First-principles data

When the (100) surface of stishovite (SiO2) [P42/mnm] (4.2 Å film) is calculated with PBE, the average distance from each atom to its closest neighbor is 1.704 Å, the height difference between the highest and lowest nuclei in the film is 3.890 Å and the shortest interatomic distance is 1.698 Å.

When the Al₂AsBi(112̄0) surface [R3m] (film thickness 4.2 Å) is calculated with LDA, the average distance from each atom to its closest neighbor is 2.471 Å, the height difference between the highest and lowest nuclei in the film is 3.087 Å and the shortest interatomic distance is 2.390 Å.

We ran PBEsol on the RbAuO₂(100) surface [Cmcm] (film thickness 11.8 Å) and found that its average distance from each atom to its closest neighbor is 2.186 Å, its height difference between the highest and lowest nuclei in the film is 9.387 Å and its shortest interatomic distance is 2.003 Å.

When the (11-20) surface of SrIn2P2 [P63/mmc] (8.2 Å film) is calculated with PBEsol, the average distance from each atom to its closest neighbor is 2.596 Å, the height difference between the highest and lowest nuclei in the film is 6.259 Å and the shortest interatomic distance is 2.456 Å.

When the ordered AlP₀.₈As₀.₂(100) surface [I4̄] (film thickness 8.8 Å) is calculated with PBE, the average distance from each atom to its closest neighbor is 2.367 Å, the height difference between the highest and lowest nuclei in the film is 8.028 Å and the shortest interatomic distance is 2.319 Å.

We ran PBEsol on the rutile VO₂(100) surface (film thickness 4.5 Å) and found that its average distance from each atom to its closest neighbor is 1.791 Å, its height difference between the highest and lowest nuclei in the film is 4.149 Å and its shortest interatomic distance is 1.787 Å.

We ran PBEsol on the Si₂CGe(010) surface [Cm] (film thickness 8.6 Å) and found that its average distance from each atom to its closest neighbor is 2.011 Å, its height difference between the highest and lowest nuclei in the film is 8.442 Å and its shortest interatomic distance is 1.799 Å.

We ran PBE on the wurtzite ZnTe(112̄0) surface [P6₃mc] (film thickness 4.4 Å) and found that its average distance from each atom to its closest neighbor is 2.593 Å, its height difference between the highest and lowest nuclei in the film is 2.589 Å and its shortest interatomic distance is 2.593 Å.

When the (001) surface of PtPb4 [Ccce] (13.3 Å film) is calculated with PBEsol, the average distance from each atom to its closest neighbor is 2.794 Å, the height difference between the highest and lowest nuclei in the film is 12.14 Å and the shortest interatomic distance is 2.698 Å.

We ran LDA on a (010) film of Hg2ZnTe3 (about 13 Å thick ({110} on the underlying cubic axes), with Se for the outermost Te) and found that its average distance from each atom to its closest neighbor is 2.567 Å, its thickness between the outermost atoms is 10.79 Å and its distance from a substituted site to the nearest host atom in the film is 2.389 Å.

We ran PBE on the (100) surface of anatase-type ZrO2 [I41/amd] (4.0 Å film) and found that its average distance from each atom to its closest neighbor is 1.989 Å, its height difference between the highest and lowest nuclei in the film is 2.310 Å and its shortest interatomic distance is 1.937 Å.

When the (110) surface of Ta2N [I41/amd] (7.7 Å film) is calculated with PBEsol, the average distance from each atom to its closest neighbor is 2.057 Å, the height difference between the highest and lowest nuclei in the film is 6.213 Å and the shortest interatomic distance is 1.939 Å.

We ran r2SCAN on the (100) surface of AlCu [C2/m] (7.6 Å film) and found that its average distance from each atom to its closest neighbor is 2.541 Å, its height difference between the highest and lowest nuclei in the film is 5.893 Å and its shortest interatomic distance is 2.467 Å.

We ran PBE on the (110) surface of FePd3 [Pmmm] (8.9 Å film) and found that its average distance from each atom to its closest neighbor is 2.650 Å, its height difference between the highest and lowest nuclei in the film is 6.790 Å and its shortest interatomic distance is 2.578 Å.

When a sheet of Sb4Se3Te3 [Pm] (1 layer) is calculated with PBE+D3(BJ), the average distance from each atom to its closest neighbor is 2.758 Å, the thickness between the outermost atoms is 11.99 Å, the lattice constant a is 4.108 Å and the lattice parameter b is 11.47 Å.

We ran PBE on the ilmenite-type LiNbO₃(101̄1) surface (film thickness 17.3 Å) and found that its average distance from each atom to its closest neighbor is 1.915 Å, its height difference between the highest and lowest nuclei in the film is 16.66 Å and its shortest interatomic distance is 1.767 Å.

We ran PBEsol on the LiSr₂Ge₃(010) surface [Pnnm] (film thickness 17.6 Å) and found that its average distance from each atom to its closest neighbor is 2.778 Å, its height difference between the highest and lowest nuclei in the film is 16.36 Å and its shortest interatomic distance is 2.468 Å.

When a (010) film of CoFe (film thickness ~8 Å, {110}-oriented with respect to the parent cubic axes, Ru in place of the outermost Fe) is calculated with PBEsol, the average distance from each atom to its closest neighbor is 2.400 Å, the thickness between the outermost atoms is 6.150 Å and the distance from a substituted site to the nearest host atom in the film is 2.417 Å.

We ran PBEsol on the β-Y₂Si₂O₇(110) surface (film thickness 10.7 Å) and found that its average distance from each atom to its closest neighbor is 1.744 Å, its height difference between the highest and lowest nuclei in the film is 9.642 Å and its shortest interatomic distance is 1.628 Å.

When the (110) surface of Heusler MnNi2Ge [Fm-3m] (6.2 Å film) is calculated with PBE, the average distance from each atom to its closest neighbor is 2.461 Å, the height difference between the highest and lowest nuclei in the film is 4.358 Å and the shortest interatomic distance is 2.401 Å.

We ran rev-vdW-DF2 on a sheet of PbBrI [R3m] (2 ML) and found that its average distance from each atom to its closest neighbor is 3.124 Å, its thickness between the outermost atoms is 10.31 Å and its mean interlayer distance is 6.740 Å.

When the wurtzite AlP(101̄0) surface [P6₃mc] (film thickness 6.6 Å) is calculated with LDA, the average distance from each atom to its closest neighbor is 2.293 Å, the height difference between the highest and lowest nuclei in the film is 4.839 Å and the shortest interatomic distance is 2.254 Å.

We ran LDA on the V₂CO(112̄0) surface [R3̄m] (film thickness 7.3 Å) and found that its average distance from each atom to its closest neighbor is 1.950 Å, its height difference between the highest and lowest nuclei in the film is 6.088 Å and its shortest interatomic distance is 1.902 Å.

We ran PBEsol on the B1 CdS(001) surface (film thickness 5.4 Å) and found that its average distance from each atom to its closest neighbor is 2.608 Å, its height difference between the highest and lowest nuclei in the film is 2.922 Å and its shortest interatomic distance is 2.608 Å.

When the Zn₃SSeTe(010) surface [Cm] (film thickness 8.2 Å) is calculated with PBE, the average distance from each atom to its closest neighbor is 2.389 Å, the height difference between the highest and lowest nuclei in the film is 6.924 Å and the shortest interatomic distance is 2.287 Å.

When the (11-20) surface of InBP2 [R3m] (3.7 Å film) is calculated with PBE, the average distance from each atom to its closest neighbor is 2.051 Å, the height difference between the highest and lowest nuclei in the film is 2.701 Å and the shortest interatomic distance is 1.874 Å.

When the FeCoAs₂(010) surface [Pmn2₁] (film thickness 10.4 Å) is calculated with PBEsol (remark: doubtful), the average distance from each atom to its closest neighbor is 2.310 Å, the height difference between the highest and lowest nuclei in the film is 9.811 Å and the shortest interatomic distance is 2.290 Å.

When the ordered In₀.₅Ga₀.₅S(100) surface [Pmn2₁] (film thickness 7.6 Å) is calculated with PBEsol, the average distance from each atom to its closest neighbor is 2.402 Å, the height difference between the highest and lowest nuclei in the film is 7.447 Å and the shortest interatomic distance is 2.221 Å.

We ran PBE on the TiSi(010) surface [Cmmm] (film thickness 10.5 Å) and found that its average distance from each atom to its closest neighbor is 2.633 Å, its height difference between the highest and lowest nuclei in the film is 8.575 Å and its shortest interatomic distance is 2.632 Å.

We ran r2SCAN on the ordered Ta₀.₅Nb₀.₅C(112̄0) surface [R3̄m] (film thickness 4.7 Å) and found that its average distance from each atom to its closest neighbor is 2.169 Å, its height difference between the highest and lowest nuclei in the film is 3.170 Å and its shortest interatomic distance is 2.114 Å.

We ran PBE on the zinc-blende ZnS(110) surface [F4̄3m] (film thickness 3.9 Å) and found that its average distance from each atom to its closest neighbor is 2.266 Å, its height difference between the highest and lowest nuclei in the film is 2.206 Å and its shortest interatomic distance is 2.266 Å.

We ran PBE on the PbGeSi₄(112̄0) surface [P3m1] (film thickness 8.1 Å) and found that its average distance from each atom to its closest neighbor is 2.411 Å, its height difference between the highest and lowest nuclei in the film is 7.511 Å and its shortest interatomic distance is 2.314 Å.